Calculated properties

At the optB88-vdW//rev-vdW-DF2 level, Al(CH3)2Cp adsorbed on Al/Ru-terminated RuAl(110) (remark: the same calculation in rev-vdW-DF2 missed its lab check on binding energies; an adsorbate's ring lies on the surface, and has nearly left its metal; some starts fell apart, so it may be short-lived) shows a harmonic free energy of adsorption at 10 Pa (200 °C) of -1.27 eV, a harmonic free energy of adsorption at 10 Pa (300 °C) of -0.93 eV and a harmonic free energy of adsorption at 10 Pa (400 °C) of -0.60 eV.
According to rev-vdW-DF2//r²SCAN+rVV10, the reaction Pd* + Cl* + CF3COOH(g) → Pd(CF3COO)* + HCl(g) at a top Pd atom (originally bonded to 4 Cl) on alpha-PdCl2(110) (1.55 nm² slab cell) (remark: not checked against measurements) has a reaction energy of the ligand's uptake of 0.60 eV.
At the PBEsol on HSE06 geometries level, a Ni atom occupying a Sn lattice site in cassiterite (SnO2) (charge +1, spin 1/2, about C2v symmetry, nucleus: Sn with 6 O at 2.06 to 2.09 Å, 4.89 Å from the atom with the most spin, mean of 4 alike) shows a net spin on the atom (in its Voronoi cell) of -0.001 electrons.
According to PBEsol on HSE06 geometries, Zn on Ga's site next to Zn on Ga's site in zinc-blende GaP in F-43m (charge -1, spin 1/2, about C2v symmetry, nucleus: P with 3 Ga at 2.34 to 2.36 Å and 1 Zn at 2.39 Å, 3.82 Å from the atom with the most spin, mean of 2 alike) (remark: probably depends on the cell's size) has a net spin on the atom (in its Voronoi cell) of 0.068 electrons.
According to r²SCAN+rVV10, anatase-phase TiO2 with phosphorus substituting for 4 of the titanium atoms and 1 titanium vacancy in 12 formula units (most stable of the configurations tested, unstressed, P1 space group, axes in the ideal anatase setting with a ≤ b) (remark: not checked against measurements; the anatase cell is partly reconstructed; includes local shifts around the defects) has a mean polar displacement of Ti along a of 0.010 Å, a mean polar displacement of Ti along b of 0.075 Å, a mean polar displacement of Ti along c of 0.021 Å and an ionic polarization from formal charges of 14.9 μC/cm².
At the optB88-vdW on rev-vdW-DF2 geometries level, an ordered monolayer of the phosphonic acid C11H25O4P (R-PO(OH)2 → RPO3H* + H*, R = 11-hydroxyundecyl, H* on a surface anion) on adsorbate-free rutile-type TiO2(110) (3.49 molecules/nm², 2 per cell) (remark: this kind of calculation missed its lab check; sensitive to the slab's thickness; such changes were mostly too negative; protons moved, so the layer isn't quite the equation's product) shows a change in work function on coating (the step in the vacuum level, with no band bending) of -1.62 eV.
According to binary-encounter-Bethe (BEB) theory on G0W0 levels//ωB97X-D3(BJ), gaseous FeCl2(CO)2 (name: dicarbonyldichloroiron) (remark: not checked against measurements) has an electron-impact ionization rate coefficient (Maxwellian electrons, kT = 2 eV) of 3.3e-16 m³/s, an electron-impact ionization rate coefficient (Maxwellian electrons, kT = 3 eV) of 2.8e-15 m³/s, an electron-impact ionization rate coefficient (Maxwellian electrons, kT = 5 eV) of 1.9e-14 m³/s and an electron-impact ionization rate coefficient (Maxwellian electrons, kT = 10 eV) of 1e-13 m³/s.
According to hybrid DFT (HSE06), a Pd atom occupying a Hf lattice site in m-HfO2 (charge +2, spin 1, about C1 symmetry, nucleus: O with 3 Hf at 2.16 to 2.22 Å, 2.61 Å from the atom with the most spin) has a principal ¹⁷O hyperfine value (smallest in size) of 35.5 MHz, a principal ¹⁷O hyperfine value (middle in size) of 36.1 MHz, a principal ¹⁷O hyperfine value (largest in size) of -145 MHz and a core-polarization part of the isotropic ¹⁷O hyperfine coupling of 51.6 MHz.
According to DFT (r2SCAN), a Ga atom (bonded to 4 O; to 5 O without the defect; 2.07 Å from the defect) at an O vacancy holding one H (charge +1; as H on metal; the missing O was bonded to 3 Ga; nearest metals Ga at 1.9 Å, Ga at 2.1 Å, Ga at 2.1 Å, Ga at 3.0 Å and Ga at 3.2 Å) in amorphous form of Ga2O3 (remark: not checked against measurements; a learned potential made the glass; without the cell's charged background, about 0.2 eV higher per unit of positive charge; with the core hole its sign may differ) has an initial-state Ga 1s binding-energy shift (relative to its element's mean in the defect-free film) of 0.04 eV and an initial-state Ga 1s binding-energy shift (relative to the same atom without the defect) of 0.68 eV.
According to r²SCAN-D4/SMD//B3LYP-D4, the aqueous cleavage of the Si-H bond of SiF3-H by HF2⁻ with NH4⁺ (3 further explicit waters, etchant at 1 mol/L, its parts already together, associative path) (remark: this method missed its lab check; no saddle was found, so a constrained structure stands in for it) has a Gibbs energy of the first transition state relative to the separated reactants (Si-O forms and H transfer, 25 °C) of 29.2 kJ/mol.
At the hybrid DFT (HSE06) level, the H–La complex (H(i)–La(Hf)) in ordered Hf0.5Zr0.5O2 in Pc, no. 7 (polar orthorhombic phase, Hf and Zr in alternate (001) planes, charge +1, spin 1/2, about C1 symmetry, nucleus: O with 2 Hf at 2.04 to 2.14 Å and 1 Zr at 2.15 Å, 4.55 Å from the atom with the most spin) (remark: a lower, rearranged state exists) shows a principal ¹⁷O hyperfine value (smallest in size) of 0.29 MHz, a principal ¹⁷O hyperfine value (middle in size) of 0.38 MHz, a principal ¹⁷O hyperfine value (largest in size) of -10.4 MHz and a core-polarization part of the isotropic ¹⁷O hyperfine coupling of 2.92 MHz.
At the r²SCAN+rVV10//rev-vdW-DF2 level, H abstraction from NH3* to give NH2* and H* on Mo(321) bearing 1.2 PhEt per nm² (1.67 nm² cell, PhEt: ethylbenzene) (remark: the same calculation in rev-vdW-DF2 missed its lab check on clean surfaces' barriers; the clean surface's cell may differ in width) shows an energy of the transition state less that on the clean surface, both relative to the gas of 0.10 eV.